chalcopyrite MgSiN2 by HSE06+BSE -> n(589 nm) with excitonic effects 2.156